Computed values

an O vacancy holding two H in amorphous InGaZnO4 (cooled at 270 K/ps), mean over sites / DFT-HSE06 (remark: a learned potential made the glass; not checked against measurements; a larger cell would probably lower r2SCAN's barrier at some sites) / lowest single-step barrier for H2 formation from two metal-bound H atoms in charge state 0: 1.69 eV